Computed values

Within r2SCAN, CuAuGa in Ama2 is found to have a C<sub>44</sub> of 28.8 GPa, a C<sub>55</sub> of 32.6 GPa and a C<sub>66</sub> of 21.7 GPa. Within r2SCAN+rVV10, SnCl<sub>4</sub>·5H<sub>2</sub>O in #15 is found to have a C<sub>46</sub> of -1.7 GPa. Within r2SCAN+U, Na<sub>6</sub>Fe<sub>2</sub>(CO<sub>3</sub>)<sub>4</sub>(SO<sub>4</sub>) in #70 is found to have a C<sub>11</sub> of 113 GPa, a C<sub>12</sub> of 43.4 GPa, a C<sub>13</sub> of 41.2 GPa, a C<sub>22</sub> of 98.6 GPa, a C<sub>23</sub> of 40.6 GPa and a C<sub>33</sub> of 98.5 GPa. Within r2SCAN, CaHf4(PO4)6 in R-3 is found to have a C<sub>11</sub> of 148 GPa, a C<sub>12</sub> of 41.5 GPa, a C<sub>13</sub> of 76.7 GPa, a C<sub>33</sub> of 134 GPa, a C<sub>44</sub> of 63.3 GPa and a C<sub>14</sub> of -11.3 GPa. SrLaAgS<sub>3</sub> in #63 was studied in r2SCAN+rVV10 (remark: elastically unstable), where its C<sub>44</sub> equals -5.1 GPa, its C<sub>55</sub> equals 29.8 GPa and its C<sub>66</sub> equals 35.9 GPa. Ti2V2Co in I4/mmm was studied in r2SCAN, where its C<sub>11</sub> equals 265 GPa, its C<sub>12</sub> equals 91.2 GPa, its C<sub>13</sub> equals 110 GPa, its C<sub>33</sub> equals 267 GPa, its C<sub>44</sub> equals 52.2 GPa and its C<sub>66</sub> equals 57.8 GPa. Ba<sub>3</sub>Mg<sub>2</sub>Zn<sub>4</sub> in #12 was studied in r2SCAN, where its C<sub>46</sub> equals 4.5 GPa. Co<sub>5</sub>Ni<sub>7</sub> in #65 was studied in r2SCAN, where its C<sub>11</sub> equals 416 GPa, its C<sub>12</sub> equals 81.0 GPa, its C<sub>13</sub> equals 179 GPa, its C<sub>22</sub> equals 409 GPa, its C<sub>23</sub> equals 181 GPa and its C<sub>33</sub> equals 297 GPa. Within r2SCAN, La<sub>4</sub>Ni<sub>3</sub>Pd in #25 is found to have a C<sub>11</sub> of 85.8 GPa, a C<sub>12</sub> of 48.1 GPa, a C<sub>13</sub> of 51.0 GPa, a C<sub>22</sub> of 81.5 GPa, a C<sub>23</sub> of 61.1 GPa and a C<sub>33</sub> of 64.2 GPa. Within r2SCAN, KPu2F8 in C2/m is found to have a C<sub>11</sub> of 157 GPa, a C<sub>12</sub> of 41.4 GPa, a C<sub>13</sub> of 23.1 GPa, a C<sub>22</sub> of 106 GPa, a C<sub>23</sub> of 24.8 GPa and a C<sub>33</sub> of 115 GPa. Within r2SCAN+rVV10, BaP<sub>15</sub> in #2 is found to have a C<sub>44</sub> of 17.8 GPa, a C<sub>55</sub> of 19.6 GPa, a C<sub>66</sub> of 33.1 GPa, a C<sub>14</sub> of -5.6 GPa, a C<sub>15</sub> of -2.2 GPa and a C<sub>16</sub> of 13.3 GPa. C<sub>4</sub>H<sub>12</sub>BKO<sub>12</sub>Sr in #1 was studied in r2SCAN+rVV10, where its C<sub>44</sub> equals 11.5 GPa, its C<sub>55</sub> equals 18.1 GPa, its C<sub>66</sub> equals 14.7 GPa, its C<sub>14</sub> equals 2.9 GPa, its C<sub>15</sub> equals -3.9 GPa and its C<sub>16</sub> equals -7.0 GPa. Within r2SCAN, BaMg<sub>9</sub>Al<sub>3</sub> in #12 is found to have a C<sub>46</sub> of 0.7 GPa. Within r2SCAN, Hf3Fe2Cu in P4/mmm is found to have a C<sub>11</sub> of 231 GPa, a C<sub>12</sub> of 83.5 GPa, a C<sub>13</sub> of 97.4 GPa, a C<sub>33</sub> of 227 GPa, a C<sub>44</sub> of 55.4 GPa and a C<sub>66</sub> of 56.4 GPa. Sr<sub>3</sub>Zn<sub>4</sub>Ga<sub>4</sub> in #71 was studied in r2SCAN, where its C<sub>11</sub> equals 68.9 GPa, its C<sub>12</sub> equals 23.2 GPa, its C<sub>13</sub> equals 40.5 GPa, its C<sub>22</sub> equals 109 GPa, its C<sub>23</sub> equals 29.9 GPa and its C<sub>33</sub> equals 93.1 GPa. Within r2SCAN, Ag3Au3In2 in Pmmm is found to have a C<sub>11</sub> of 130 GPa, a C<sub>12</sub> of 86.9 GPa, a C<sub>13</sub> of 110 GPa, a C<sub>22</sub> of 126 GPa, a C<sub>23</sub> of 99.9 GPa and a C<sub>33</sub> of 126 GPa.